Calculated properties

## Pt2ScSi2 [P4/nmm, tetragonal]
DFT (r2SCAN) results
DOS(E_F): 0.51 per eV per atom

## AuScZn4 [P6/mmm, hexagonal]
DFT (r2SCAN) results
magnitude of e²qQ/h at the Zn site: 12.9 MHz
max. NQR freq. (Zn): 3.88 MHz

## Cm2GeBr2 [P-3m1, trigonal]
hybrid DFT (HSE06) results
calculated direct gap E_g^dir: 0.53 eV
calculated E_gap with SO coupling: 0.49 eV

## Au2CaSi2 [I4/mmm, tetragonal]
DFT (r2SCAN) results
average Bader charge of Ca: 1.44 e
average Bader charge of Au: -0.89 e
average Bader charge of Si: 0.17 e